Computed values

HISS predicts that Cd4ZnSTe4 in R3m has a CBM effective mass of 0.15 m₀. PET-OMat-S (machine-learned potential) gives tetragonal Cu4ScAs2 in P4_2/mnm, no. 136 a lowest optical phonon frequency at Γ (imaginary shown as negative) of 72.65 cm-1. HSE06+D3 predicts that rhombohedral Sb4SSe3Te2 in R3m, no. 160 (-1% biaxial strain in the (0001) plane) has a lattice strain Δd/d0 of the (0001) planes of 1.056 %. LDA+U gives triclinic C12H14MnN4O14 in P-1, no. 2 (at 1.5 GPa) a calculated Eg of 0.23 eV. PBEsol predicts that tetragonal Co5MgBaP2 in P4/mmm, no. 123 has a magnetic moment of 0.34 μB/atom. MACE-MPA-0 (machine-learned potential) predicts that rhombohedral Ga2Co4FeMn in R-3m, no. 166 (R-3m order with 50% unlike pairs) has a modulus of rigidity (Hill average) of 89.31 GPa, a Hill-averaged Young's modulus of 229.4 GPa, an elastic stiffness coefficient c11 of 328.8 GPa, an elastic stiffness coefficient c12 of 118.0 GPa, an elastic stiffness coefficient c13 of 92.02 GPa and an elastic stiffness coefficient c33 of 332.5 GPa. PBEsol+DMFT gives tetragonal Ir3FeMn4 in I4/mmm, no. 139 a calculated Eg of 0.00 eV. PBEsol+U gives Ag2ZnSiSe2Te2 in C2 a CBM effective mass of 0.06 m₀.